DFT results

HISS gives a (001) film of Nb2Cu (about 9 Å thick, with V for the outermost Nb) a calculated band gap of 0.00 eV.